Simulation summary

[r2SCAN+rVV10] SO4Br2 in #43: theoretical density = 3.31 g cm⁻³, energy relative to competing phases = 73 meV/atom, E_coh = 3.09 eV atom⁻¹
[r2SCAN+D4] bismuth selenide bromide in #62: theoretical density = 6.71 g cm⁻³, energy relative to competing phases = -21 meV/atom [observed: density = 6.94 g/cm³ (298 K, X-ray)]
[r2SCAN+rVV10] Pb2Rb2O3 in #199: theoretical density = 6.48 g cm⁻³, energy relative to competing phases = -57 meV/atom, E_coh = 3.77 eV atom⁻¹
[r2SCAN] LaPtSn3 in I4mm: theoretical density = 8.88 g cm⁻³, E_coh = 4.58 eV atom⁻¹, DOS(E_F) = 0.253 per eV per atom
[r2SCAN] TaCu3TeSe3 in #160: theoretical density = 6.45 g cm⁻³, energy relative to competing phases = -1 meV/atom, E_coh = 4.22 eV atom⁻¹
[r2SCAN+rVV10] BaCuScTe3 in Cmcm: theoretical density = 6.00 g cm⁻³, energy relative to competing phases = -32 meV/atom, E_coh = 4.38 eV atom⁻¹
[r2SCAN+rVV10] niobium dioxide bromide in #129: theoretical density = 4.13 g cm⁻³, energy relative to competing phases = 167 meV/atom, E_coh = 5.70 eV atom⁻¹
[r2SCAN] Li3B2 in #141: theoretical density = 1.09 g cm⁻³, E_coh = 3.38 eV atom⁻¹, DOS(E_F) = 0.326 per eV per atom
[r2SCAN+rVV10] magnesium carbodiimide in #166: theoretical density = 2.48 g cm⁻³, energy relative to competing phases = -324 meV/atom, E_coh = 5.57 eV atom⁻¹
[r2SCAN] AlNb6Sb in #200: theoretical density = 8.16 g cm⁻³, energy relative to competing phases = 27 meV/atom, E_coh = 5.88 eV atom⁻¹, DOS(E_F) = 1.13 per eV per atom
[r2SCAN+rVV10] CA2 in #148: theoretical density = 2.41 g cm⁻³, energy relative to competing phases = 296 meV/atom, E_coh = 6.18 eV atom⁻¹ [observed: CaAl4O7 (C2/c): density = 2.91 g/cm³ (293 K)]
[r2SCAN] CsB(OH)4·2H2O in #114: theoretical density = 2.63 g cm⁻³, energy relative to competing phases = -12 meV/atom, E_coh = 4.09 eV atom⁻¹ [observed: CsB(OH)4(H2O)2 (α, I-4): density = 2.51 g/cm³]